Crystal; Symmetry; System; Method; Remark; Result
Al1 N1; -; interstitial Pt atom (Pt(i)), charge state 0, 1×10²⁰ defects per cm³; PBEsol (partly with r²SCAN force constants) + T-matrix and Boltzmann transport; the same calculation in r2SCAN missed its lab check; "300 K lattice thermal conductivity k_⊥c 67.0 W/m·K; κ_ph(300 K) along c 76.0 W/m·K"
N1 Ti2; P42/mnm; S trapped at a vacancy of Ti, 5 Ti and 4 N around the S atom, energy to form the vacancy counted, S2 gas as the S source, removed Ti placed in a pure Ti reservoir; r²SCAN+rVV10 on rescaled r²SCAN geometries; not checked against measurements; "heat of solution without zero-point correction 1.61 eV; energy of solution corrected for zero-point vibrations using r2SCAN frequencies 1.65 eV"
amorphous gallium-zinc oxide (5:1 Ga:Zn); -; Zn atom (bonded to 3 O at 1.88 to 1.92 Å), quenched structure 4, no defects; r2SCAN; "such values missed their lab check; a learned potential made the glass"; "electric quadrupole interaction constant C_Q(⁶⁷Zn) 49.3 MHz; quadrupolar asymmetry 0.28"
glassy SnO2; -; reaction Sn-O + H2 → Sn-H + H-O of one molecule with one Sn-O bond, single 2.05 Å bond picked for low TS energy, attacked Sn 5-fold coordinated by O, leaving O 3-fold coordinated by Sn with its other bonds at 102° and 131° to this one; r²SCAN+rVV10; "a learned potential made the glass; other bonds change too; reducing the cations instead may be far more favourable; the H passes by way of another atom; the attacked bond doesn't fully break"; ZPE correction to the TS energy (relative to the gas-phase molecule and the empty glass) 0.14 eV
Ga1 N1; -; B–S defect pair (BGa–SN), charge state +1, Cs symmetry; HSE06 at r²SCAN's lattice; -; mean separation of the defect's boron atom from 3 neighbouring nitrogen atoms 1.594 Å
c-BN; -; Mg–vacancy defect pair (MgB–VB), charge -1, spin 1/2, about C1 symmetry, nucleus: N with 4 B at 1.55 to 1.58 Å, 2.42 Å from the atom with the most spin; HSE06; the ground state is unsure; "¹⁴N isotropic hyperfine coupling constant 6.83 MHz; ¹⁴N anisotropic hyperfine constant b (A∥ = a + 2b) 2.45 MHz; e²Qq/h (¹⁴N) 0.18 MHz; η_EFG 0.20; spin-up minus spin-down electron count in the atom's Voronoi cell 0.038 electrons; net s-electron spin within the atom's projector augmented-wave sphere 0.003 electrons"
monoclinic ZrO2; P21/c; Ni on Zr's site, charge +2, spin 1, about C1 symmetry, nucleus: Ni with 6 O at 1.84 to 2.00 Å, part of the defect, 1.92 Å from the atom with the most spin; r²SCAN on HSE06 geometries; a lower, rearranged state exists; spin-up minus spin-down electron count in the atom's Voronoi cell -0.005 electrons
Ge(100)-(2×1), with one OH and one H on each dimer, and every OH on the same side of the row; -; "band of the antisymmetric Hf-N stretch of N bonded to two C and Hf (mixed with the rock of CH3 bonded to N; symmetric N-C stretch of CH3 bonded to N; one mode per cell) at the reacting site after the step O-H* + Hf(NMe2)4 → O-Hf(NMe2)3* + HNMe2, 1.3 nm² cell"; rev-vdW-DF2; the product may have lower forms; average bond length for the stretching mode 2.030 Å
the gas-phase protolysis Rh(acac)(cod) + CH3CH(CH3)OH → Rh(CH3CH(CH3)O)(cod) + Hacac; -; Hacac: acetylacetone (enol), acac: acetylacetonate, cod: 1,5-cyclooctadiene; PBE0-D3(BJ)//ωB97X-D3(BJ); the same calculation in ωB97M-V missed its lab check on transition metals' reaction enthalpies; enthalpy of reaction at 298 K 117.6 kJ/mol
antimony diffusion along the Σ5 (310)[001] symmetric tilt grain boundary in fcc rhodium; -; -; PBEsol; the same calculation in r2SCAN missed its lab check; diffusion activation energy along [1-30], including any defect formation 1.86 eV
amorphous In-Ga-Zn oxide (In:Ga:Zn = 1:4:1); -; "O atom (neighbours Ga at 1.83 Å (which has 4 O), Ga at 1.87 Å (4 O), Ga at 2.02 Å (6 O); 3.39 Å from the defect) at an O vacancy (charge +2; the missing O was bonded to 1 In and 2 Ga; nearest metals Ga at 2.6 Å, In at 2.7 Å, Ga at 3.1 Å, Ga at 3.3 Å and Zn at 3.4 Å), 1 eV broadening, energy scale calibrated to ZnO's measured peak"; r²SCAN with half a core hole; "not checked against measurements; a learned potential made the glass; includes a lasting rearrangement of the glass"; "O K-edge XAS peak cross-section (1st of 3 peaks) 1.23 Mb; O K-edge absorption cross section at the 2nd of 3 peaks 1.21 Mb; O K-edge NEXAFS cross section at the 3rd of 3 maxima 1.22 Mb"
amorphous In-Ga-Zn-O (In:Ga:Zn = 2:3:1); -; "O atom (bonded to 2 In and 1 Ga; 3.55 Å from the defect) at an O vacancy holding one H (charge +1; as H on metal; the missing O was bonded to 2 In and 2 Ga; nearest metals Ga at 1.9 Å, Ga at 2.2 Å, In at 2.4 Å, In at 2.4 Å and Zn at 3.5 Å)"; r2SCAN; "such values missed their lab check; a learned potential made the glass"; "C_Q (e²qQ/h) of ¹⁷O 4.55 MHz; quadrupolar asymmetry 0.31"
AlN, layered hexagonal, buckling suppressed by constraint, Zr dopant on 6.25% and compensating V_cation on 2.08% of cation sites; -; ε_xx = ε_yy = +1% referred to the wurtzite phase's (0001) plane, one SQS realization, Al44Zr3N48; HSE06 on r²SCAN+rVV10 geometries; not checked against measurements; ΔE relative to the wurtzite film 257.8 meV per formula unit
hexagonal La2O3; P-3m1; Zn substitutional on La (ZnLa), charge +1, spin 1, about Cs symmetry, nucleus: O with 1 Zn at 2.00 Å and 3 La at 2.45 to 2.63 Å, 3.1 Å from the atom with the most spin; PBEsol on HSE06 geometries; a lower, rearranged state exists; "¹⁷O isotropic hyperfine coupling constant -3.42 MHz; ¹⁷O anisotropic hfi parameter (A∥ − a)/2 -5.67 MHz; nuclear quadrupole coupling constant of ¹⁷O -2.15 MHz; spin-up minus spin-down electron count in the atom's Voronoi cell 0.150 electrons"
amorphous indium-gallium oxide (1:2 In:Ga); -; "Ga atom (bonded to 5 O; 2.41 Å from the defect) at an O vacancy (charge +2; the missing O was bonded to 2 In and 2 Ga; nearest metals In at 2.0 Å, Ga at 2.3 Å, Ga at 2.4 Å, In at 2.5 Å and In at 3.5 Å)"; LAK on r²SCAN geometries; "such values missed their lab check; a learned potential made the glass"; ⁷¹Ga C_Q 17.5 MHz
all-amorphous Al2O3-on-SiO2 stack; -; "O vacancy (charge 0; 2.9 Å into the amorphous SiO2 from the interface; nearest its centre are Si at 1.2 Å, Si at 1.3 Å and O at 2.3 Å) in a stack"; PBEsol on HSE06 geometries; "atoms' shifts narrowly missed their lab check; one small model of the interface"; "initial-state Si 2p BE shift due to the defect for the atom with the higher of 2 distinct values 3.8 Å from its center 0.42 eV; defect-induced initial-state O 1s CLS of a single atom at 3.8 Å from the centre of the defect 0.05 eV; defect-induced initial-state Si 2p CLS of a single atom at 3.9 Å from the centre of the defect 0.22 eV; defect-induced initial-state Si 2p CLS of a single atom at 4.0 Å from the centre of the defect 0.01 eV; defect-induced initial-state O 1s CLS of a single atom at 4.0 Å from the centre of the defect -0.02 eV"